GGA-PBEsol gives W₅Mo₂ (space group R3̄m, No. 166) a DOS within ~0.2 eV of EF of 0.512 states/eV per atom, a Voigt–Reuss–Hill shear modulus of 145.9 GPa, a VRH-averaged elastic modulus E of 378.2 GPa, an elastic constant C11 of 499.6 GPa, an elastic constant C12 of 210.0 GPa and an elastic constant C13 of 221.2 GPa.

GGA-PBEsol predicts that PtRh₂Mg₆ (space group P3̄m1, No. 164) (remark: without LO-TO splitting) has a highest-frequency Γ mode without LO–TO splitting of 337 cm^-1.

GGA-PBEsol gives AlGa₆Mg (space group P4/mmm, No. 123) (at 10 GPa) an atomic volume of 15 Å³/atom.

HSE gives GeS₂ (space group P4₁2₁2, No. 92) a theoretical band gap Eg of 3.0 eV. Experiment gives GeS2 (amorphous) an optical gap of 3.07 eV (298 K, Tauc gap).

r²SCAN predicts that α-NbO₂ has an electron effective mass m* of 4.84 mₑ. Measurements on it find an electron mass of 13 m_e.

MACE-MPA-0 (machine-learned potential) predicts that PdAu3Ga6 (space group P3m1) has a Voigt–Reuss–Hill shear modulus of 9.95 GPa, a VRH-averaged elastic modulus E of 28.50 GPa, an elastic constant C11 of 70.75 GPa, an elastic constant C12 of 65.26 GPa, an elastic constant C13 of 60.44 GPa and an elastic constant C33 of 124.3 GPa.

r²SCAN gives Ta3Ag2 (space group I4/mmm) a mass density of 14.36 g/cm3, a mean nearest-neighbour (NN) spacing of 2.811 Å, a unit cell dimension a of 3.358 Å, a c of 15.56 Å and a mean Ag-site bond distance (CN = 14) of 3.028 Å.

rev-vdW-DF2 predicts that TiHf₃S₂Se₆ (space group P3m1, No. 156) has an atomic volume of 23 Å³/atom.

rev-vdW-DF2 predicts that PtVS₃Se (space group Pm, No. 6) has an atomic volume of 19 Å³/atom.

rev-vdW-DF2 gives ScSeCl (space group Pmmn, No. 59) a frequency of the lowest Γ-point optical mode (negative values denote imaginary frequencies) of 83.79 cm^-1, a photon energy at which the absorption coefficient reaches 10 μm⁻¹ of 2.282 eV, a spectral reflectance at 589 nm of 29.08 %, an index of refraction at 589 nm of 3.318, a k at 589 nm of 0.262 and an index of refraction at 193 nm of 1.467.

HSE gives Cu₂SrO₂ (space group I4₁/amd, No. 141) an atomic volume of 15 Å³/atom.

r²SCAN gives MnFe3Co3Pt (space group Pmm2) (+0.8% biaxial strain in the (010) plane) a DOS within ~0.2 eV of EF of 0.564 states/eV per atom, a spin polarisation in the vicinity of the Fermi level of -52.70 %, a largest on-site spin moment of 3.450 Bohr magnetons, an energy relative to the unstrained structure of 1.955 meV per atom and a mean biaxial stress (tension positive) of 3.010 GPa.